DFT results

Ag2SrSe2 [P-3m1, no. 164]
functional: HSE
lowest optical phonon at the zone centre (negative if imaginary): 52.54 cm⁻¹

ordered K0.5Li0.5CuBr2 [I222, no. 23]
functional: HSEsol
lowest optical phonon at the zone centre (negative if imaginary): 23.57 cm⁻¹